DFT results

- Al$_2$MgN (P6$_3$/mmc, #194): r2SCAN (remark: doubtful) formation energy from the elements -0.4 eV atom⁻¹
- MgZnO2 (I-42d), -0.75% biaxial strain in the (001) plane: PBEsol (remark: without LO-TO splitting) ω$_{max}$(Γ) 551 1/cm
- ZrLaNO$_2$ (I2$_1$2$_1$2$_1$, #24): MACE-MPA-0+D3(BJ) (machine-learned potential) formation energy from the elements -2.9 eV atom⁻¹
- C13H12N2O2 (P-1): HSE06+D3 (remark: doubtful) electron effective mass 7.92 m_e
- Mg2CdSe2Te (Cmc21): PET-MAD-S 1.6 (machine-learned potential) (remark: without LO-TO splitting) ω$_{max}$(Γ) 292 1/cm
- WNbZr (Imma, #74): PET-OMAD-S (machine-learned potential) bulk modulus B$_0$ 165 GPa
- Mn$_3$VNb$_2$ (P6$_3$/mmc, #194), 120-degree spin ordering: r2SCAN (remark: doubtful) density of states within about 0.4 eV of the Fermi energy 1.129 states/eV per atom, highest spin magnetic moment among all atomic sites 2.524 Bohr magnetons, E − E(FM start) 80.85 meV per Mn atom
- Ba2CaTaS6 (C2/m): SevenNet-0 (machine-learned potential) mean atomic volume 26 Å^3/atom
- Na4Cu2PSb (Amm2): TASK (remark: doubtful) directionally averaged hole effective mass (harmonic mean) 0.745 m_e
- Mo3RuCN (Imm2), -0.5% uniaxial strain along [100]: PBEsol mean atomic volume 12 Å^3/atom
- BiCuOTe (P4/nmm, #129): r2SCAN formation energy from the elements -0.6 eV atom⁻¹
- Te$_3$As$_4$ (R$\bar{3}$m, #166), -1.2% equibiaxial strain in (0001): SCAN+rVV10 calculated band gap E$_g$ 0.0 eV
- W$_4$Te$_5$S$_3$ (Cm, #8): r2SCAN+rVV10 cell parameter a 28.22 angstrom, b-axis lattice constant 3.392 angstrom, cell length c 5.827 angstrom, density 8.854 g cm⁻³, average nearest-neighbor distance ⟨d$_{NN}$⟩ 2.535 angstrom, angle β between the conventional lattice vectors a and c 98.82 deg
- VAu7 (I4/mmm), on the lattice of VPd7: OFR2 density of states within about 0.2 eV of the Fermi energy 0.412 states/eV per atom, spin polarization P close to the Fermi level 32.40 %, highest spin magnetic moment among all atomic sites 1.944 Bohr magnetons
- HgAgKS$_2$ (P$\bar{1}$, #2): HSE06 calculated band gap E$_g$ 1.3 eV
- Hf$_5$Te$_4$ (I4/m, #87), +1.5% [001]/[100] shear strain: MS1 density of states within about 0.2 eV of the Fermi energy 0.537 states/eV per atom